* ordered CdS0.5Se0.25Te0.25 (No. 8): AM05 calculated E_gap 0.44 eV
* ordered Sn0.5Ge0.25Si0.25 (No. 115), -1.5% biaxial strain in the (001) plane, other dimensions held: revM06 calculated E_gap 1.85 eV
* ordered Cs0.25Rb0.25Li0.5I (No. 44): DSH calculated E_gap 6.29 eV
* Al2GaLa2Ge (No. 187): PBEsol calculated E_gap 0.00 eV